DFT results

r2SCAN+rVV10 run on P42/nmc tetragonal Hf0.75Zr0.25O2 containing 3.12% silicon on the metal sites, stress-free, one quasi-random Hf23Zr8SiO64 cell (remark: the tetragonal cell is distorted, and is tetragonal only on average) finished: effective coordination number of silicon = 4.0, average bond length of Si = 1.665 Å, effective coordination number of hafnium = 6.5, average bond length of Hf = 2.125 Å, effective coordination number of zirconium = 6.6, average bond length of Zr = 2.150 Å